Computed values

When adsorbed AlH(CH2CHCH2) on Al-terminated Ni2Al3(10-11) is calculated with rev-vdW-DF2, the shortest Al(adsorbate)–Al(surface) bond length is 2.65 Å, the shortest C–Al bond length between adsorbate and surface is 2.04 Å, the shortest H–Al bond length between adsorbate and surface is 1.74 Å, the Al–C bond length in the adsorbate is 1.97 Å, the r_max(C–C), adsorbate-internal bonds is 1.55 Å and the Al–H bond length in the adsorbate is 1.84 Å. When AlHCp adsorbed on Al-terminated NiAl(100) is calculated with rev-vdW-DF2 (remark: an adsorbate's ring lies on the surface, and has nearly left its metal), the shortest Al(adsorbate)–Al(surface) bond length is 2.51 Å, the shortest C–Al bond length between adsorbate and surface is 2.04 Å, the shortest H–Al bond length between adsorbate and surface is 1.73 Å, the r_max(C–C), adsorbate-internal bonds is 1.57 Å, the Al–C bond length in the adsorbate is 1.99 Å and the Al–H bond length in the adsorbate is 1.78 Å. We ran rev-vdW-DF2 on adsorbed AlH(CH3) on the aluminum-terminated (110) surface of Al3Ti already bearing 3.6 N(CH3)2 per square nanometer (1.4 nm² cell) (remark: the layer rearranges into a higher form than its reference, and a lower one may exist) and found that its shortest Al(adsorbate)–Al(surface) bond length is 2.64 Å, its shortest Al–Ti bond length between adsorbate and surface is 2.75 Å, its shortest H–Ti bond length between adsorbate and surface is 1.88 Å, its Al–C bond length in the adsorbate is 2.00 Å, its C–H bond length in the adsorbate is 1.10 Å and its Al–H bond length in the adsorbate is 1.78 Å. When Al(N(CH3)2)2I on Al-terminated D0_23 ZrAl3(110) is calculated with rev-vdW-DF2 (remark: some starts fell apart, so it may be short-lived), the shortest Al(adsorbate)–Al(surface) bond length is 2.81 Å, the shortest Al–Zr bond length between adsorbate and surface is 2.94 Å, the shortest N–Al bond length between adsorbate and surface is 2.02 Å, the longest Al-N bond length in the adsorbate is 2.03 Å, the longest C-N bond length in the adsorbate is 1.49 Å and the Al–I bond length in the adsorbate is 2.64 Å.